Calculated properties

r²SCAN run on FePd2Pt [#123] finished: log moment slope with log volume = 0.27, hydrostatic bulk modulus = 206 GPa
r²SCAN run on K2NaCdF6 [#14] finished: net moment = 0.1 μB/atom